At the r²SCAN level, Zr2Au6Al (C2/m) shows a mean interband ε2 from 800 to 2500 nm of 31.
At the r²SCAN level, orthorhombic MgAu8Sn2 (Immm) shows a mean interband ε2 from 800 to 2500 nm of 66.
At the r²SCAN level, orthorhombic Y3Rh2Ga9 (Immm) shows a mean interband ε2 from 800 to 2500 nm of 28.
At the r²SCAN level, tetragonal VMn2Zn (P4/mmm) shows a mean interband ε2 from 800 to 2500 nm of 14.
According to r²SCAN, hexagonal ScAuIn (P-62c) has a mean interband ε2 from 800 to 2500 nm of 32.
According to r²SCAN, tetragonal HfNiRu2B (P4/mmm) has a mean interband ε2 from 800 to 2500 nm of 19.
At the r²SCAN level, monoclinic Pd8PTe2 (C2/m) shows a mean interband ε2 from 800 to 2500 nm of 36.
According to r²SCAN, tetragonal Sc2TiGaN (P4/mmm) has a mean interband ε2 from 800 to 2500 nm of 16.
At the r²SCAN level, WCrCo2 (P4/mmm) shows a mean interband ε2 from 800 to 2500 nm of 51.
At the r²SCAN level, orthorhombic Nb2Ru2In (Cmcm) shows a mean interband ε2 from 800 to 2500 nm of 36.
At the r²SCAN level, MgPd5Cu2 (I4/mmm) shows a mean interband ε2 from 800 to 2500 nm of 29.
At the r²SCAN level, tetragonal Ti5Ru4Ga (P4/mmm) shows a mean interband ε2 from 800 to 2500 nm of 35.